DFT results

According to GGA-PBEsol, a (010) thin film of TiPtSi2 (film thickness ~9 Å, plane indexed on the ordered lattice) has a DOS within ~0.2 eV of E_F of 0.586 states/eV per atom.